- N_O defect near the interface between amorphous HfO2 and the amorphous In3GaZn2O8 beneath it, distance to interface 1 = 6.4 Å, in a-In3GaZn2O8, nearest neighbors 1 × Ga, 2 × In, 1 × Zn: DFT-HSE06 (remark: one site in one model; a metastable level; the glass itself may hold the carrier; this method missed its lab check) (0/-1) charge transition level above the a-In3GaZn2O8 VBM 1.73 eV, trap level (0/-1) below EC of a-In3GaZn2O8 0.53 eV, (0/-1) charge transition level above the a-HfO2 VBM 1.89 eV, trap level (0/-1) below EC of a-HfO2 3.67 eV